Simulation summary

r²SCAN predicts that CuIr5Sc6 (Cmmm, orthorhombic) has a wavelength (dip in reflectance) of 400 nm and a reflectance (dip in reflectance) of 29 %.
r²SCAN gives IrPtRhZr (Pmmm, orthorhombic) (remark: metallic, and in good metals electrons carry most of the heat) a bulk over shear modulus of 1.76, a longitudinal sound speed of 5.39 km/s, a transverse sound speed of 3.07 km/s, a mean sound speed of 3.41 km/s, a Debye temperature of 406 K and a minimum lattice thermal conductivity of 1.0 W/(m K).
GW (G0W0 from r2SCAN) gives Ba2TiGe2O8 (P4bm) a calculated band gap of 6.3 eV.
r²SCAN gives Ti2AuIn (Pmmn) a sizes of spin moments (with spin-orbit coupling, Ti) of 1.11 μB.
r²SCAN predicts that La3Mg2Au3Sn (Amm2) has a volume of 25 Å³ per atom.
r²SCAN predicts that Ag5Au3 (I-4m2, tetragonal) has a nearest neighbours (Ag–Au) of 2.90 Å.
r²SCAN gives BiLi4Se8Tb3 (R-3m, rhombohedral) an electron mass (in the ab plane) of 0.54 m_e and an electron mass (along c) of 0.68 m_e.
r2SCAN+rVV10 gives C15H11NO4S (P-1, triclinic) an electrons per atom (filled shells, N 2p) of 4.3, a band centre from the valence band top (filled shells, N 2p) of -4.68 eV, an electrons per atom (filled shells, S 3p) of 1.6 and a band centre from the valence band top (filled shells, S 3p) of -7.12 eV.
r²SCAN gives B2CaRh2 (Fddd, orthorhombic) an interband ε2 (0.5 eV) of 29, an interband ε2 (0.75 eV) of 28, an interband ε2 (1 eV) of 25, an interband ε2 (1.25 eV) of 25, an interband ε2 (1.5 eV) of 16 and an interband ε2 (2 eV) of 19.
r²SCAN predicts that BYF (C2/m, monoclinic) has a bulk modulus of 89 GPa.
r²SCAN predicts that Hf4Ni2S (C2/m, monoclinic) has a formation energy of -0.7 eV per atom.
r2SCAN+rVV10 gives Cr2Se6TiTl2 (C2/m, monoclinic) a sizes of spin moments (with spin-orbit coupling, Cr) of 2.90 μB and a net spin moment (with spin-orbit coupling) of 6.00 μB per formula unit.
r²SCAN gives Ir2RhZn3Zr3 (P-62m, hexagonal) a colour CIELAB (L*) of 75, a colour CIELAB (a*) of 0.00, a colour CIELAB (b*) of -6 and a colour CIELAB (C*) of 6.
r²SCAN predicts that PbSr4Tl3 (I4/mmm, tetragonal) has a resistivity times mean free path along worst axis of 29.9 ×10⁻¹⁶ Ω m².
r2SCAN+U gives erythrosiderite (K2FeCl5·H2O) a distance to the next valence band of its spin of 0.00 eV.
r²SCAN predicts that CaRh3Si2 (P6/mmm, hexagonal) has a width of hyperbolic range of 0.00 eV and a mean interband ε2 from 800 to 2500 nm of 18.
r²SCAN predicts that AsRhS (P2_13, cubic) has an electron density of states mass of 6.3 m_e, an effective density of conduction states at 300 K of 3.9e+20 per cm³, a distance to the next conduction band of 0.00 eV, a hole mass of 0.47 m_e, a hole density of states mass of 2.5 m_e and an effective density of valence states at 300 K of 9.9e+19 per cm³.
HSE06 gives AgSe2Y (R-3m, rhombohedral) a calculated least direct gap of 2.86 eV, a calculated band gap with spin-orbit coupling of 2.29 eV and a calculated least direct gap with spin-orbit coupling of 2.70 eV.
r2SCAN+rVV10 predicts that Ga4SnTe7 (Pmn2_1, orthorhombic) has a band centre from the valence band top (filled shells, Sn 5p) of -2.63 eV, an electrons per atom (filled shells, Te 5s) of 1.7, a band centre from the valence band top (filled shells, Te 5s) of -10.95 eV, an electrons per atom (filled shells, Te 5p) of 4.2 and a band centre from the valence band top (filled shells, Te 5p) of -2.50 eV.
r2SCAN+rVV10 predicts that CuFr2I5 (Fmmm, orthorhombic) has an electrons per atom (filled shells, Cu 3d) of 9.8, a band centre from the valence band top (filled shells, Cu 3d) of -1.23 eV, an electrons per atom (filled shells, I 5p) of 5.4 and a band centre from the valence band top (filled shells, I 5p) of -1.97 eV.
r²SCAN gives Ag9La11Ni4 (Cmmm, orthorhombic) a nearest neighbours (La–Ni) of 2.84 Å, a nearest neighbours (Ni–Ag) of 2.98 Å and a nearest neighbours (La–Ag) of 3.20 Å.
r2SCAN+U gives CrLaMoO6 (P-31c, trigonal) an electron density of states mass of 1.4 m_e, an effective density of conduction states at 300 K of 4.2e+19 per cm³, a distance to the next conduction band of its spin of 0.13 eV, a distance to the conduction bottom of the other spin of 0.19 eV, a hole mass of 3.5 m_e and a hole density of states mass of 5.1 m_e.
r²SCAN predicts that AsMgO5V (P2_12_12_1, orthorhombic) has a bulk modulus of 64 GPa.
r²SCAN gives CaZnGeO4 (Cmcm) a field gradient Vzz (Ca) of 2.37 ×10²¹ V/m², a field gradient's asymmetry (Ca) of 0.78, a quadrupole coupling size (Ca) of 2.33 MHz, a highest NQR line (Ca) of 0.468 MHz, a field gradient Vzz (Zn) of -6.68 ×10²¹ V/m² and a field gradient's asymmetry (Zn) of 0.88.